1. protonolysis reaction NbF5(g) + CH3OH(g) → Nb(CH3O)F4(g) + HF(g): ωB97X-D3(BJ) distance between the Nb and F atoms of the reacting bond in the first reactant 1.87 Å, Mayer bond order of the first reactant's reacting niobium–fluorine bond 0.93, Nb partial charge in the first reactant (Hirshfeld scheme) 1.16 e, internuclear distance of the reacting H–O bond in the second reactant 0.96 Å, Mayer bond order (MBO) of the reactive H–O bond in the second reactant 0.98